We ran r²SCAN on Ti3Mn3SiAs2 (space group P-62m) and found that its energy of formation is -0.75 eV/atom.
We ran r²SCAN on Au4Yb (space group I4/m) and found that its states at the Fermi level per eV per atom of its element (Yb 5d) is 0.47, its states at the Fermi level per eV per atom of its element (Yb 4f) is 3.38 and its states at the Fermi level per eV per atom of its element (Au 5d) is 0.056.